Within harmonic transition-state theory on rev-vdW-DF2, Ir–F bond scission in IrF* to give Ir* and F* on H-modified Ir(211) (5.5 H adatoms per nm²) (in-plane cell area 1.09 nm²) (remark: this method missed its lab check on clean surfaces' barriers) is found to have a log₁₀ of the forward rate constant k$_{f}$ (s⁻¹) at 200 °C of 1.2, a log₁₀ of the forward rate constant k$_{f}$ (s⁻¹) at 300 °C of 3.1, a log₁₀ of the forward rate constant k$_{f}$ (s⁻¹) at 400 °C of 4.4 and a log10 of the site-normalized backward rate constant in s⁻¹ at unit coverages, 300 °C of 11.7. the gas-phase reaction InH2Cl → InH2 + Cl was studied in ωB97M-V//PBE0-D3(BJ) (remark: not checked against measurements), where its reaction enthalpy for bond cleavage at 298 K equals 414.4 kJ/mol, its Gibbs energy change on reaction at 298 K and 1 bar equals 378 kJ/mol, its Gibbs energy change on reaction at 500 K and 1 bar equals 353 kJ/mol and its Gibbs energy change on reaction at 700 K and 1 bar equals 328 kJ/mol. Within r2SCAN+rVV10, aniline adsorbed on bare wurtzite ZnO(10-10) (adsorbed as the whole molecule, 0.75 per square nanometre) is found to have an adsorption energy (negative if bound) of -1.91 eV. Within HSE06 hybrid DFT, interstitial O in amorphous In-Ga-Zn oxide (In:Ga:Zn = 1:2:1) (at a site where it rests at charge 0 as a peroxide ion, with O bonded to Zn at 2.03 Å, In at 2.17 Å, and O bonded to In at 2.18 Å, In at 2.25 Å, In at 2.52 Å) (remark: a learned potential made the glass; not checked against measurements, and a related check on crystals missed; a single hole may be bound too weakly; one site in one model) is found to have a correlation energy U of -0.50 eV. Within LAK on r2SCAN geometries, an O atom (bonded to 1 In, 1 Ga and 1 Zn; 3.96 Å from the defect) at an O vacancy (charge +2; the missing O was bonded to 1 In and 3 Zn; nearest metals In at 2.0 Å, Zn at 2.0 Å, Zn at 2.3 Å, Zn at 3.1 Å and Zn at 3.2 Å) in amorphous InGaZnO4 of low density (4.75 g/cm³) (remark: such values missed their lab check; a learned potential made the glass) is found to have a nuclear quadrupole coupling constant C_Q of ¹⁷O of 3.74 MHz. The reaction butanal → C4H7O* + H* (by C-H scission) on O-terminated TiN(111) with 1 ML O on the sites of the next N layer and H on 1/3 of the O atoms (A = 0.93 nm² per cell) was studied in r2SCAN+rVV10 (remark: not checked against measurements), where its final-state energy with products adsorbed, relative to reactants at infinite separation equals 2.11 eV. Within PBE0-D3(BJ)//ωB97X-D3(BJ), the reaction CoCl$_{2}$(OH)(g) + e⁻ → CoCl$_{2}$(g) + OH⁻(g) (remark: not checked against measurements) is found to have a thermodynamic threshold (T = 0 K) of 0.37 eV. F on O's site in amorphous In-Ga-Zn oxide (In:Ga:Zn = 4:2:3) (at an O site originally bonded to Zn at 1.92 Å, Zn at 1.99 Å, Zn at 2.00 Å, In at 2.17 Å) was studied in r2SCAN meta-GGA (remark: a learned potential made the glass; not checked against measurements; one site in one model; in a larger cell the conduction band may take its electrons; includes a lasting rearrangement of the glass), where its (+/-) charge transition level below the CBM equals -0.80 eV. Within r2SCAN meta-GGA, an ordinary near-interface As–As bond in Al$_{2}$O$_{3}$/In$_{0.5}$Ga$_{0.5}$As(001) (As-terminated substrate) (1.2 Å into the In0.5Ga0.5As from interface 2, the lower As-terminated (001) face of In0.5Ga0.5As against Al2O3, total charge 0, reaction: As-As + H2O → As-OH + H-As) (remark: one path at one site in one model; an end point may not be fully relaxed; the path dips below its start; not checked against measurements) is found to have an energy change from the isolated neutral site and gaseous H$_{2}$O to the initial state of -0.21 eV. Within r2SCAN on HSE06 geometries, P on N's site in wurtzite GaN (P63mc) (charge +1, spin 1/2, about C1 symmetry) is found to have a summed spin population Σρ(Ga) of 0.03 electrons, a summed spin population Σρ(N) of 0.73 electrons and a summed spin population Σρ(P) of 0.24 electrons. a single gas-phase pair of neutral Cr and Tc atoms (Φ = V/V$_{C}$, with V$_{C}$ the bare-nucleus Coulomb repulsion, lowest electronic state found) was studied in scalar-relativistic r2SCAN (remark: not checked against measurements; r2SCAN's free Tc atom has a configuration that isn't the lowest in CCSD(T)), where its screening function of the repulsive pair potential at 1.5 Å equals 0.000250, its screening function of the repulsive pair potential at 1.6 Å equals 1.16e-05 and its screening function of the repulsive pair potential at 1.8 Å equals -0.000177. Within RPBE at r2SCAN's lattice, La on Al's site next to interstitial H in α-Al2O3 (R-3c) (charge +1, C1 symmetry, local vibrational mode: the highest of 2, mainly a stretch of O-H) (remark: rough, as the stretch pulls hard on its neighbours) is found to have a harmonic vibrational frequency of 3248 cm⁻¹. Within DFT (PBEsol), zinc blende AlN with Nd on 16.7% of the cation sites (stress-free, one quasi-random Al40Nd8N48 cell) (remark: not checked against measurements) is found to have a lattice parameter a of 4.545 Å. Within ωB97M-V/C-PCM//B3LYP-D4, the aqueous cleavage of the Si-O bond of Si(OH)3-OAl(OH)3⁻ (a cluster model of a silicate of Al) by acid hydrolysis with H3O⁺ (3 additional explicit H₂O, etchant at 1 mol L⁻¹, associative reaction path) (remark: this method missed its lab check; includes the metal's uptake of water; the metal may hold too few waters; forms with a further bridge, which can be much lower, were left out) is found to have a free energy of the pre-reaction complex with respect to the isolated reactants at 25 °C of -38.4 kJ/mol, a ΔG for forming the first intermediate, an adduct, from the separate reactants at 25 °C of 27.7 kJ/mol, a free energy of the second transition state (2 hydrogen transfers) with respect to the isolated reactants at 25 °C of 50.2 kJ/mol, a G$_{rel}$ of intermediate 2 (adduct, 25 °C, reference: reactants at infinite separation) of 39.6 kJ/mol and a relative Gibbs energy of the post-reaction complex (25 °C, separated reactants as zero) of -8.1 kJ/mol. An O vacancy (charge +1; the missing O was bonded to 1 Ga and 2 Zn; nearest metals Ga at 1.8 Å, Zn at 1.9 Å, Zn at 2.6 Å, Zn at 2.8 Å and Zn at 2.9 Å) in amorphous Ga-Zn oxide (Ga:Zn = 1:5) was studied in HSE06 hybrid DFT (remark: not checked against measurements; a learned potential made the glass), where its energy relative to the average of the two neighboring charge states (positive if this form is never stable) equals 0.24 eV. An ordered monolayer of the thiol C12H23F3S (R-SH → RS* + H*, R = 12,12,12-trifluorododecyl, H* on a surface anion) on bare anatase TiO$_{2}$(101) slab (surface density 2.58 molecules per nm², 1 in each cell) was studied in BEEF-vdW on rev-vdW-DF2 geometries (remark: not checked against measurements; protons moved, so the layer isn't quite the equation's product), where its average reaction energy per adsorbate (uncoated surface and gas as reference, negative = favourable) equals -1.45 eV. Na migration by the interstitial mechanism in HfN (Fm-3m) was studied in r2SCAN meta-GGA, where its Bader charge on Na in the most stable configuration equals 0.73 e, its μ(Na) in the lowest-energy state equals 0.0 Bohr magnetons, its relaxation volume Ω$_{rel}$ of the lowest-energy state equals 16.6 Å^3, its minimum Na-N distance in the ground state equals 2.05 Å and its minimum Na-Hf distance in the ground state equals 2.31 Å. Within vdW-DF2, CF adsorbed on Ru(0001)-(2×2)-O with 0.25 ML O in hcp hollows (adsorbed as the whole molecule, 0.99 per square nanometre) (remark: not checked against measurements; at best metastable, as a reacted form is lower in r2SCAN+rVV10) is found to have an adsorption energy (negative if bound) of -3.97 eV. the gas-phase reaction HF + SiCl(OSiH3)3 → HCl + SiF(OSiH3)3 (second reactant: a molecular model of a chloride; surface modeled: silica) was studied in r2SCAN-D4//ωB97X-D3(BJ) (remark: not checked against measurements), where its ΔH of reaction at 298 K equals -54.3 kJ/mol. Within HISS, interstitial H in the SiO$_{2}$/Si(111) interface region (2.5 Å into the Si from interface 2, bonded to 2 Si at charge +1, bonded to 1 Si at charge -1) (remark: one site in one model; the same calculation in HSE06 missed its lab check) is found to have a U_eff (q = 0) of -0.26 eV. the gas-phase dissociation GaCl2(Me-amd)⁻ (rearranged) → GaCl(Me-amd) + Cl⁻ (Me-amd: N,N'-dimethylacetamidinato) was studied in ωB97M-V//ωB97X-D3(BJ) (remark: not checked against measurements), where its 0 K dissociation energy equals 1.33 eV. [MoO$_{2}$(C$_{2}$H$_{2}$O$_{4}$)(C$_{2}$O$_{4}$)(OH)]⁻ in aqueous solution (distorted octahedral, singlet, ligand bound by 3 carboxyl O, protonated at carboxyl O ×2; ligand, in any protonation state: oxalate) was studied in ωB97M-V/SMD//B3LYP-D4 with no outer waters, where its lowest molybdenum–carboxyl oxygen Wiberg bond order equals 0.12, its largest Wiberg bond index between Mo and a carboxyl O of the ligand equals 0.49, its lowest molybdenum–oxido Wiberg bond order equals 1.75, its maximum Mo–O(oxo) Wiberg bond index (WBI) equals 1.79 and its Mo-OH bond order (Wiberg) equals 0.67. Within rev-vdW-DF2//r2SCAN+rVV10, MoCl5 adsorbed on a full inhibitor layer of butanethiol (bound by BuSH + OH* → C4H9S* + H2O; 5.6 per nm²), less one molecule per cell, on Cu$_{2}$O(100) with bridging OH at an areal density of 5.6/nm², standing in for copper's native oxide (A = 1.43 nm² per cell) (remark: not checked against measurements) is found to have an energy of molecular adsorption, with negative values meaning bound of -0.93 eV. Within LAK + Boltzmann transport with a constant mean free path, Ta2Co (I4/mcm) (r2SCAN structure) (remark: not checked against measurements) is found to have a Δρ$_{⊥}$/ρ$_{0}$ (orbital, averaged over three axes, Bλ = 100 T·nm) of 2.2 %, a Δρ$_{⊥}$/ρ$_{0}$ (orbital, averaged over three axes, Bλ = 1000 T·nm) of 50 %, an ordinary (orbital) longitudinal magnetoresistance averaged over three axes at a field–mean-free-path product of 100 T nm of 1.1 % and an ordinary (orbital) longitudinal magnetoresistance averaged over three axes at a field–mean-free-path product of 1000 T nm of 23 %. Within HSE06 on r2SCAN+rVV10 geometries, bismuth- and fluorine-doped TiO$_{2}$ of the α-PbO$_{2}$ type (1 Bi in place of titanium and 1 F in place of oxygen in 8 formula units) (lowest-energy configuration found, zero stress) (remark: the same calculation in r2SCAN+rVV10 missed its lab check; the α-PbO2-type cell is partly reconstructed; these methods wrongly put other TiO2 phases below rutile; the α-PbO2-type cell's phonons weren't tested) is found to have a relative energy (rutile = 0) of 10.4 meV per formula unit. gaseous Ni(CO)3(NMe3) (name: tricarbonyl(trimethylamine)nickel) was studied in r2SCAN-D4//ωB97X-D3(BJ) (remark: not checked against measurements), where its EA_ad (anion is a loosely bound fragment complex) equals 0.72 eV and its vertical electron detachment energy of the weakly bound anionic fragment complex equals 1.59 eV. Within r2SCAN meta-GGA, a Ga atom (bonded to 4 O; 3.67 Å from the defect) at an O vacancy (charge +2; the missing O was bonded to 1 Ga and 2 Zn; nearest metals Ga at 1.8 Å, Zn at 2.6 Å, Zn at 3.0 Å, Zn at 3.3 Å and Zn at 3.5 Å) in amorphous In-Ga-Zn oxide (In:Ga:Zn = 1:3:6) (remark: not checked against measurements; a learned potential made the glass; includes a lasting rearrangement of the glass; without the cell's charged background, about 0.2 eV higher per unit of positive charge; with the core hole its sign may differ) is found to have an initial-state Ga 1s core-level binding energy shift relative to the Ga average in the defect-free film of 0.31 eV and a Ga 1s BE shift (initial state only, same atom, defective minus pristine) of 0.08 eV. An H atom (neighbours Ga at 1.55 Å (which has 3 O); nearest O at 2.74 and 2.85 Å) at an O vacancy holding one H (charge 0; as H on metal; the missing O was bonded to 2 Ga and 2 Zn; nearest metals Ga at 1.8 Å, Zn at 2.6 Å, Zn at 2.8 Å, Zn at 3.3 Å and Ga at 3.4 Å) in amorphous Ga-Zn oxide (Ga:Zn = 1:2) was studied in LAK on r2SCAN geometries (remark: a learned potential made the glass; this form is never the stable one in HSE06), where its site-projected s spin magnetisation (PAW sphere) equals 0.002 electrons. Within r2SCAN + T-matrix and Boltzmann transport, lanthanum at the hafnium position in m-hafnium oxide (defect charge -1, conc. 1E20 cm-3, w/o free-carrier scattering, directional avg.) (remark: this method missed its lab check on dopants that give free carriers; the defect's scattering is probably a little low; the host's anharmonic force constants fit less well than usual) is found to have a κ$_{L}$ reduction at 300 K of 17 % and an excess thermal resistivity at 300 K of 15 m K/kW. Within r2SCAN meta-GGA, diffusion of tungsten-site cobalt via tungsten vacancies in W (tungsten) (path: the lowest for long-range travel) is found to have a diffusion barrier of 1.85 eV. Within LAK on r2SCAN geometries, P-doped 3C-SiC (F-43m) with 6.25% of the Si sites substituted (3.0×10²¹ cm⁻³) (neutral dopants in a periodic supercell, undoped r2SCAN lattice parameters, without SOC) (remark: not checked against measurements) is found to have an E$_{F}$ − E$_{C}$ (undoped host with the same number of electrons in jellium) of 0.952 eV. Within PBEsol + Boltzmann transport with a constant mean free path, barium platinum silicide (BaPtSi$_{3}$) (I4mm, no. 107) (r2SCAN-relaxed structure) (remark: the same calculation in r2SCAN missed its lab check) is found to have a single-band carrier concentration at 295 K from the absolute value of the mean R$_{H}$ of 3.34 ×10²² cm⁻³ and a Hall mobility at 295 K normalized to a 1 nm mean free path of 1.12 cm2/V·s.